Computed values

Al1 C1 Ti2 (No. 160) / r2SCAN / energy of formation -0.77 eV per atom
MnH2CPO6 (C2/m) / r2SCAN+U / energy of formation -1.81 eV per atom